Ti4RhAg (space group P4/mmm) by PBEsol (remark: without LO-TO splitting) → highest zone-center phonon 329 cm⁻¹
Hf5MnFe4 (space group P4/mmm) by PBEsol (remark: without LO-TO splitting) → highest zone-center phonon 253 cm⁻¹
orthorhombic Nb5Ru6Pd (space group Immm) by PBEsol (remark: without LO-TO splitting) → highest zone-center phonon 242 cm⁻¹
tetragonal YScAg4 (space group P4/mmm) by PET-OMAD-S (machine-learned potential) (remark: without LO-TO splitting) → highest zone-center phonon 224 cm⁻¹
TiTaFeCo (space group F-43m) by EAM (force field) (remark: without LO-TO splitting) → highest zone-center phonon 273 cm⁻¹
Mo2S3Te (space group C2/m) by rVV10 (remark: without LO-TO splitting) → highest zone-center phonon 417 cm⁻¹
tetragonal ZnSnBi2 (space group I-42d) by PBEsol (remark: without LO-TO splitting) → highest zone-center phonon 171 cm⁻¹
orthorhombic Ga5PAs3Sb (space group Imm2) by SevenNet-0 (machine-learned potential) (remark: without LO-TO splitting) → highest zone-center phonon 310 cm⁻¹